Calculated properties

| Compound | Space group | System | Functional | Remark | ⁷Li isotropic hyperfine coupling constant [MHz] | Dipolar HFCC A_dip of ⁷Li (A∥ = A_iso + 2A_dip) [MHz] | ⁷Li quadrupolar coupling constant C_Q [MHz] | Spin density integrated over the atom's Voronoi cell [electrons] |
|---|---|---|---|---|---|---|---|---|
| m-HfO2 | - | Li_i-Si_Hf pair, charge 0, spin 1/2, about C1 symmetry, nucleus: Li with 5 O at 1.90 to 2.21 Å, 1 Si at 2.36 Å and 4 Hf at 2.63 to 2.80 Å, part of the defect, 2.36 Å from the atom with the most spin | r2SCAN on HSE06 geometries | this charge is never the stable one | 29.1 | 5.52 | -0.11 | 0.117 |
| β-Ga2O3 | C2/m | Li_Ga-F_O pair, charge 0, spin 1/2, on the Ga site with 4 O at a mean 1.84 Å and the O site with 3 Ga at a mean 1.91 Å, about C1 symmetry, nucleus: Li with 3 O at 1.82 to 1.95 Å and 1 F at 1.93 Å, part of the defect, 1.95 Å from the atom with the most spin | r2SCAN on HSE06 geometries | - | -2.69 | 2.58 | 0.18 | -0.004 |